First-principles data

crystal & symmetry & case & theory & remark & result \\
\hline
antipolar orthorhombic (Pbca) Hf0.5Zr0.5O2 with Ba on 6.25% of the cation sites and W on 6.25% of the cation sites & - & stress-free, one quasi-random Hf14Zr14Ba2W2O64 cell & DFT (PBEsol) & not checked against measurements & computed bandgap energy (counting any defect levels) 2.08 eV \\
cubic Pt & Fm-3m & Br hopping between interstitial positions, exposed to HBr and H2 at 1 bar each, extrapolated from infinite dilution, ignoring compound formation & r2SCAN + harmonic transition-state theory & not checked against measurements; run without spin, though r2SCAN would give the crystal moments; the small cell strains the interstitial, raising its energy; the small cell strains the saddle, raising its energy & log10 P (permeability in atoms/m/s, T = 100 °C) -88.3; log10 P (permeability in atoms/m/s, T = 400 °C) -41.4; log10 P (permeability in atoms/m/s, T = 800 °C) -19.5 \\
CH3N(CH3)CH2CHNCH3* → CH3N(CH3)CH2CHNCH2* + H* on the Al-terminated NiAl(100) surface & - & - & RPBE//rev-vdW-DF2 & not checked against measurements & ΔE of reaction with adsorbates at infinite separation 0.01 eV \\
monoclinic HfO2 & - & Sn_Hf-Sc_Hf associate, charge 0, spin 1/2, about C1 symmetry, nucleus: Sc with 7 O at 2.05 to 2.34 Å, part of the defect, 2.19 Å from the atom with the most spin & r2SCAN on HSE06 geometries & transition-metal guests' couplings missed their lab check & isotropic component of the ⁴⁵Sc hyperfine interaction -13.8 MHz; b(⁴⁵Sc) (where A∥ = a + 2b) -0.30 MHz \\
amorphous In-Ga oxide (In:Ga = 1:2) & - & Ga atom (bonded to 5 O; 3.48 Å from the defect) at an O vacancy holding one H (charge -1; as H on metal; the missing O was bonded to 1 In and 3 Ga; nearest metals Ga at 1.7 Å, Ga at 1.9 Å, Ga at 2.2 Å, In at 2.5 Å and Ga at 3.4 Å) & DFT (r2SCAN) & such values missed their lab check; a learned potential made the glass; it may ionize in a larger cell; metals trap two of the electrons, and in HSE06 such forms are almost never as stable as charge +1 & ⁷¹Ga quadrupolar coupling constant C_Q 19.6 MHz; electric-field-gradient (EFG) asymmetry η 0.58 \\
monoclinic ZrO2 & - & Ag_Zr center, overall spin moment 1 μB when the defect charge is -2, 0 μB when it is -3 & HISS & such values missed their lab check & lattice relaxation energy in charge state -2, starting from the relaxed structure of charge state -3 1.24 eV; HR factor, q = -2, starting at the q = -3 geometry 48; effective phonon energy ħΩ in charge state -2, along the -2/-3 configuration coordinate 21 meV; lattice relaxation energy in charge state -3, starting from the relaxed structure of charge state -2 1.39 eV; HR factor, q = -3, starting at the q = -2 geometry 58; effective phonon energy ħΩ in charge state -3, along the -2/-3 configuration coordinate 21 meV \\
the gas-phase protolysis Ru(Me-amd)2(CO)2 + (CH3)3CNH2 → Ru((CH3)3CNH)(Me-amd)(CO)2 + HMe-amd & - & HMe-amd: N,N'-dimethylacetamidine, Me-amd: N,N'-dimethylacetamidinate & ωB97M-V//ωB97X-D3(BJ) (ωB97X-V for some structures) & - & κ_Eckart (highest TS, 100 °C) 1; κ_Eckart (highest TS, 200 °C) 1; κ_Eckart (highest TS, 300 °C) 1; κ_Eckart (highest TS, 400 °C) 1 \\
2H-WS2 (P63/mmc) with Mo on 4.17% of the W sites (7.7×10²⁰ cm⁻³) & - & bulk layered crystal, periodic array of neutral dopants, at the undoped r2SCAN+rVV10 lattice, no spin-orbit coupling & LAK on r2SCAN+rVV10 geometries & not checked against measurements & undoped-host energy of the conduction valley 0.25 of the way from K toward H, measured from the CBM 0.163 eV; doping-induced change in the separation from the CB minimum of the conduction valley at 0.25 of the way from K to H 0.010 eV \\
perovskite CaTiO3 with 4 La for Ca and 4 Sc for Ti in 8 formula units & - & one quasi-random cell, stress-free, space group P1, pseudocubic axes a ≤ b ≤ c & PBEsol on r2SCAN+rVV10 geometries & not checked against measurements & mean Z*aa(O) -2.81 e; mean Born charge of oxygen in the b direction -2.84 e; ⟨Z*cc⟩ of O -2.87 e \\
A-La2O3 & - & Ge_La-Al_La associate, charge -3, atom: O with 1 Al at 1.80 Å and 3 La at 2.51 to 2.62 Å, 1.8 Å from the defect & PBEsol ΔSCF on r2SCAN geometries & such values missed their lab check & oxygen 1s core-electron binding energy minus its value at the same site in the defect-free lattice 0.11 eV; O 1s core-level binding energy shift relative to the average over O sites in the perfect crystal 0.24 eV \\
reaction Ni(iPr-dad)2* → Ni(iPr-dad)* + iPr-dad* on Ni/Si-terminated NiSi(111) precovered with 1.3 N(CH3)2 per nm² & - & 1.54 nm² cell, iPr-dad: 1,4-diisopropyl-1,4-diazabutadiene & harmonic transition-state theory on optB88-vdW//rev-vdW-DF2 & the same calculation in rev-vdW-DF2 missed its lab check on clean surfaces' barriers; the barrier may be too high, as the path starts above the reactants' lowest state; any barrier to entering the layer is left out; DFT didn't follow the whole path; may be too fast, as any rise to the separated fragments isn't counted & log10 of the reactive sticking probability at 300 °C, assuming no blocking by the layer 0.0 \\
the reaction Ru(PhEt)(chd)* → Ru(chd)* + PhEt* on Ru(10-15) precovered with 5.9 CO per nm² & - & 1.69 nm² cell, PhEt: ethylbenzene, chd: 1,3-cyclohexadiene & RPBE//rev-vdW-DF2 & a bond is so stretched that an adsorbate may be little more than its pieces; an adsorbate's ring lies on the surface, and has nearly left its metal; the reactant is unbound in this method, so this means little & barrier height from the adsorbed reactant to the transition state 0.01 eV \\
near-interface Ga vacancy in a pseudomorphic Al0.25Ga0.75N/GaN(0001) heterostructure & - & GaN (000-1) N-face against Al0.25Ga0.75N, interface 2, 1.6 Å into GaN, site bonded to 4 N & hybrid DFT (HSE06) & one site in one model; the defect moves or rebonds away from this site; this method missed its lab check & ε(+4/+3) − E_VBM, GaN 0.05 eV; (+4/+3) charge transition level below the CBM of GaN 3.17 eV; ε(+4/+3) − E_VBM, Al0.25Ga0.75N 0.24 eV; (+4/+3) charge transition level below the CBM of Al0.25Ga0.75N 3.47 eV; ε(+3/0) − E_VBM, GaN 0.87 eV; (+3/0) charge transition level below the CBM of GaN 2.34 eV \\
the reaction SiHI3* → SiI3* + H* on Si-terminated Mo5Si3(110) & - & - & harmonic transition-state theory on r2SCAN+rVV10//rev-vdW-DF2 & the same calculation in rev-vdW-DF2 missed its lab check on barriers; it probably has a faster way to split; DFT didn't follow the whole path & lg(k_fwd/s⁻¹) at 200 °C 8.2; lg(k_fwd/s⁻¹) at 300 °C 8.9; lg(k_fwd/s⁻¹) at 400 °C 9.5; log10 of the backward rate constant in site⁻¹ s⁻¹ at 300 °C and unit coverages -3.9; log10 of the reactive sticking probability at 300 °C -1.0 \\
amorphous TiO2 & - & reaction Ti-O + H2S → Ti-SH + H-O of one molecule with one Ti-O bond, at one 2.17 Å bond picked as typical, with the attacked Ti bonded to 6 O, and the leaving O to 3 Ti at angles of 102° and 112° to the bond, in the product & r2SCAN+rVV10 & a learned potential made the glass; other bonds change too; the attacked bond doesn't fully break & d(Ti–O) between the attacked and leaving atoms 2.21 Å; d(Ti–S) between the attacked atom and the S from the molecule 2.71 Å; separation of the migrating hydrogen from the molecule-derived sulfur 3.60 Å; interatomic distance between the departing O and the migrating H 1.01 Å \\
bare bixbyite In2O3(111) & - & N atom (bonded to 2 C and Si, and to In of the surface; one of 2 alike) of intact adsorbed SiMe2(NMe2)2, coverage 0.56 per nm² & HSE06 ΔSCF on r2SCAN+rVV10 geometries & not checked against measurements & ΔBE(N 1s) relative to N bonded to 2 C and 1 Si in Me2Si(NMe2)2(g) 1.25 eV \\
CdI2-type HfS2 & - & Ti_i center, each chemical potential set to the energy per atom of the pure element & hybrid DFT (HSE06) & a lower state may be missing; not converged with the cell's size; the guest may have taken a host atom's site; a hybrid suits this metal reservoir poorly; not checked against measurements & formation energy at the VBM for charge state +4 -5.79 eV \\
tetragonal TaAs & I41md & freestanding 0.59-nm-thick (001)-oriented thin film, non-symmetric slab, 4 layers of atoms, tantalum-terminated upper face decorated with ordered hydrogen adatoms (8.4 nm⁻²), at 300 K, current parallel to the more resistive <100> axis in the film plane & DFT (r2SCAN) & not checked against measurements; magnetic here, unlike the bulk, perhaps spuriously; functionals differ widely on its moments & conductance per unit width in the ballistic limit 2.07 G₀/nm; ballistic Landauer conductance per cross-sectional area G/A 0.274 ×10¹⁵ S/m²; ballistic conductance per unit area relative to bulk 6.70; (σ/τ)/(σ/τ)_bulk at equal constant τ 4.43; relative contribution of the majority spin channel to the total ballistic conductance 42 %; ballistic conductance relative to the clean film along the same crystal direction 0.638 \\
indium gallium oxide (amorphous, 3 In per 1 Ga) & - & In atom (with a share of the trapped electrons; neighbours O at 2.16, 2.18, 2.25, 2.44 and 2.52 Å; nearest metal In at 3.24 Å; 2.05 Å from the defect) at an O vacancy (charge 0; the missing O was bonded to 4 In; nearest metals In at 1.8 Å, In at 2.0 Å, In at 2.4 Å, In at 2.6 Å and In at 3.3 Å) & HSE06 on r2SCAN geometries & such values missed their lab check, which had only other elements; a learned potential made the glass; it may ionize in a larger cell & ¹¹⁵In quadrupole coupling C_Q (eQV_zz/h) 298 MHz; electric-field-gradient (EFG) asymmetry η 0.18 \\
the reaction SiHCl3* → SiHCl2* + Cl* on Si-terminated tetragonal MoSi2(112) precovered with 2.4 (CH3)3CN per nm² & - & 1.65 nm² cell & harmonic transition-state theory on optB88-vdW//rev-vdW-DF2 & the same calculation in rev-vdW-DF2 missed its lab check on clean surfaces' barriers; the barrier may be too low, as DFT didn't follow the whole path & lg(k_fwd/s⁻¹) at 200 °C -4.7; lg(k_fwd/s⁻¹) at 300 °C -1.8; lg(k_fwd/s⁻¹) at 400 °C 0.2; log10 of the reactive sticking probability at 300 °C, assuming no blocking by the layer -13.6 \\
diamond-cubic Ge & - & F_i-Vac_Ge associate, at the measured lattice, charge 0, spin 1/2, about Cs symmetry, nucleus: Ge with 3 Ge at 2.43 to 2.46 Å and 1 F at 2.80 Å, with the most spin & hybrid DFT (HSE06) & sensitive to the k-mesh; the isotropic part lacks core polarization & smallest-magnitude principal value of the ⁷³Ge hyperfine tensor -170 MHz; intermediate-magnitude principal value of the ⁷³Ge hyperfine tensor -171 MHz; principal component of A(⁷³Ge) with the largest absolute value -239 MHz \\
H/Ag(111) with 4.6 H atoms nm⁻² adsorbed on the originally clean surface & - & reaction H(g) → H(surface), 0.86 nm² surface cell & r2SCAN+rVV10 & this method missed its lab check & ΔEr averaged over coverage from 0 to this value -2.27 eV \\
gaseous Ti(OEt)4 & - & name: tetraethoxotitanium & binary-encounter-Bethe (BEB) theory on G0W0 levels//ωB97X-D3(BJ) & not checked against measurements & maximum total electron ionization cross section σ_max 34.9 Å²; E(σ_max) for electron-impact ionization 80 eV \\
gas-phase protolysis ScCp2Cl + HI → ScCpClI + CpH & - & - & transition-state theory with Eckart tunneling on r2SCAN-D4//ωB97X-D3(BJ) & the same calculation in ωB97M-V missed its lab check on rates & log10 k_HPL at 100 °C (k in cm³/molecule/s) -13.2; log10 k_HPL at 200 °C (k in cm³/molecule/s) -13.4; log10 k_HPL at 300 °C (k in cm³/molecule/s) -13.5; log10 k_HPL at 400 °C (k in cm³/molecule/s) -13.6 \\
amorphous Si3N4 with 4.3 F and 4.3 NH per nm² & - & C atom (bonded to 3 H and N; one of 8 alike) of intact adsorbed Hf(NMe2)4, coverage 0.86 per nm² & PBEsol ΔSCF on r2SCAN+rVV10 geometries & not checked against measurements; one small patch, and a learned potential made the glass; the surface is metastable, as it has a lower form & C 1s core-level shift (CLS) vs. C bonded to 3 H and N in gas-phase TDMAH, averaged over 8 such atoms -0.11 eV \\
bare (100)-oriented copper surface & - & ordered monolayer of the thiol C11H22S (R-SH → RS* + ½ H2, R = undec-10-enyl), areal density 5.26 nm⁻², 2-molecule supercell & rev-vdW-DF2 & this kind of calculation missed its lab check; without the metal adatoms that real thiolates bind & film thickness from the topmost atom of the uncoated substrate to the topmost atom of the monolayer, ignoring hydrogen 14.2 Å \\
the reaction Ir(EtCp)(chd)* + O* → Ir(EtCp)* + cyclo[CH(O)CHCH2CH2CHCH]* on Ir(100) & - & chd: 1,3-cyclohexadiene & harmonic transition-state theory on rev-vdW-DF2 & this method missed its lab check on barriers; an adsorbed state has a lower form, perhaps behind a barrier; the path may rise further; only an estimate, as no saddle converged & log10 of the forward reaction rate per site in s⁻¹ at unit coverages and 200 °C -2.7; log10 of the forward reaction rate per site in s⁻¹ at unit coverages and 300 °C -0.1; log10 of the forward reaction rate per site in s⁻¹ at unit coverages and 400 °C 1.7 \\
MgO & Fm-3m & B on Mg's site next to a vacancy of O, charge +2, spin 1/2, about Cs symmetry, nucleus: O with 6 Mg at 2.05 to 2.12 Å, 2.1 Å from the atom with the most spin, mean of 2 alike & PBEsol on HSE06 geometries & - & a_iso(¹⁷O) -21.1 MHz; anisotropic part b of the ¹⁷O hyperfine interaction (A∥ = a_iso + 2b) -3.38 MHz; CQ(¹⁷O) -0.47 MHz; Voronoi atomic spin population ρ 0.024 electrons \\
Si substituting for Ni at the coincidence interface of Si-terminated NiSi2(111) with O-terminated α-quartz SiO2(0001) & - & one antisite in an interface area of 0.88 nm², surface-cell ratio 7:4, relative rotation 19.1°, mismatch accommodated in SiO2 (2.4%, 2.4%) & DFT (PBEsol) & not checked against measurements; an idealized interface, with no sites tried inside the SiO2; the partner has distorted & minimum segregation energy over all sites, relative to a substitutional site in bulk NiSi2 (negative if bound) -0.91 eV \\
rutile SnO2 & P42/mnm & C_O center, overall spin moment 0 μB when the defect charge is +6, 1 μB when it is +5 & hybrid DFT (HSE06) & it has rearranged away from the named sites; the same atoms are lower as another defect; one charge is never the lowest (negative U); an unsure charge correction & (6+/5+) defect level above the top of the valence band 1.35 eV; (6+/5+) defect level below the bottom of the conduction band 1.51 eV \\
lone Fe adatom at a square-microfaceted A step on Ni(111) & - & - & RPBE & the same calculation in r2SCAN+rVV10 missed its lab check on barriers & terrace hopping barrier, upper terrace 0.085 eV; migration barrier along the step bottom, by hopping 0.378 eV; step-down diffusion barrier via the hopping mechanism, relative to the upper-edge site 0.621 eV; additional step-edge barrier for hopping down, taken as descent saddle energy minus terrace saddle energy 0.626 eV; step-edge exchange barrier for downward transport, referenced to the adatom at the upper edge 0.319 eV; excess energy of the exchange-descent transition state over the terrace-diffusion transition state 0.323 eV \\
elementary step CH3CHC* → CH2CHC* + H* on D0₂₃-type ZrAl3(110) with Al termination & - & - & rev-vdW-DF2 & - & C-H bond length in the transition state (breaking bond) 1.67 Å; imaginary frequency of the transition state (magnitude, rigid slab) 1140 cm⁻¹; Bader charge on the adsorbate in the transition state (net) -2.42 e; ΔZPE‡ (forward) -0.17 eV \\